Computed values

According to rev-vdW-DF2 with HSE06 band edges, the point defect Ag_Bi in rhombohedral dibismuth triselenide (atoms exchanged with reservoirs of the pure elements) (remark: not checked against measurements) has a formation energy with Fermi level in mid gap of 1.46 eV and a most stable charge with Fermi level in mid gap of -2 e.